Calculations on the removal of one surface atom as SiCl(g) on 4H-SiC(112̄0), clean before adsorbing 1.9 Cl nm⁻² (periodic surface cell, 1.07 nm² in area) with RPBE//r²SCAN+rVV10 (remark: not checked against measurements; an upper bound) yield a removal energy (at the easiest site found, with any ligands taken from the surface) of 4.35 eV.